DFT results

compound; symmetry; theory; DOS(EF) [per eV per atom]
Nb1 Se4 Ti1; C2/m, No. 12; r²SCAN+rVV10; 0.42